{"compound": "hexagonal TiPtGa", "space_group": "P6₃/mmc", "method": "DFT (r2SCAN)", "heat of formation [eV per atom]": -0.9}
{"compound": "tetragonal Ag₄O(SeO₄)", "space_group": "I4̄", "method": "hybrid DFT (HSE06)", "heat of formation [eV per atom]": -0.3}